Computed values

Task: estimate the HSE06 result for the Sn_Si–Cu_i complex in diamond cubic Si (space group Fd-3m) (charge 0, spin 1/2, about C2v symmetry, nucleus: Si with 4 Si at 2.36 to 2.39 Å and 1 Cu at 2.44 Å, 2.44 Å from the atom with the most spin, mean of 2 alike) (remark: probably depends on the cell's size).
Answer: Voronoi spin population of the atom 0.018 electrons, site-projected net spin of s character (PAW sphere) 0.003 electrons, local p-channel spin population (PAW-sphere projection) -0.001 electrons and d-orbital spin population in the atom's PAW sphere 0.005 electrons

Task: estimate the DD-PBE0 on HSE06 geometries result for Ta on Sn's site next to Zn on Sn's site in rutile SnO2 (space group P42/mnm) (charge 0, spin 1/2, about Cs symmetry, nucleus: Sn with 6 O at 2.03 to 2.09 Å, 4.82 Å from the atom with the most spin, mean of 2 alike).
Answer: Voronoi spin population of the atom 0.000 electrons